[DFT-HSE06] rhombohedral LaAlO3 [R-3c], nitrogen-calcium pair (N_O–Ca_La), lowest formation energy configuration for each q (remark: rough, as the host's stress is far from linear; depends on the cell's size; not checked against measurements): relaxation volume (charge +4, Fermi level at the valence band top) = 13.3 Å³, relaxation volume (charge +4, Fermi level at the conduction band bottom) = 7.5 Å³, slope of the formation energy with tensile biaxial strain in the (001) plane (charge +4, Fermi level at the valence band top) = -169 meV/%, slope of the formation energy with tensile strain under uniaxial stress along [100] (charge +4, Fermi level at the valence band top, minimum over orientations) = -167 meV/%, slope of the formation energy with tensile strain under uniaxial stress along [100] (charge +4, Fermi level at the valence band top, maximum over orientations) = 149 meV/%
[DFT-HSE06] rutile SnO2 [P42/mnm], In on Sn's site next to N on O's site, in its lowest form at each charge (remark: the pair may not be bound; not checked against measurements): relaxation volume (charge -1, Fermi level at the valence band top) = 7.9 Å³, relaxation volume (charge -1, Fermi level at the conduction band bottom) = -1.0 Å³